{"formula": "monoclinic Hf5CrN6", "sg": "P2/m", "case": "neutral Hf monovacancy (site 1 of 3), 24-site supercell", "xc": "PBEsol+DMFT", "largest local d moment surviving at long times in the paramagnet [μ_B]": 2.263, "instantaneous d-shell moment (maximum over sites) [μ_B]": 2.636}